{"formula": "AlSb", "sg": "F-43m", "case": "glide on (111) with slip vector 1/6[11-2], glide set, εzz = −3% with z normal to the slip plane, energies as enthalpies at the resulting constant σzz", "xc": "PBEsol on r²SCAN geometries", "remark": "not checked against measurements", "unstable stacking energy, atoms relaxed only perpendicular to the fault plane [mJ/m²]": 1203, "generalized stacking fault energy (GSFE) at the end of the slip path, relaxed only normal to the fault plane [mJ/m²]": 33.5}
{"formula": "TiAl", "sg": "P4/mmm", "case": "slip by 1/2[1-10] on (111), under 2% tensile biaxial strain in the plane", "xc": "RPBE on r²SCAN geometries", "remark": "not checked against measurements", "unstable stacking energy, atoms relaxed only perpendicular to the fault plane [mJ/m²]": 855}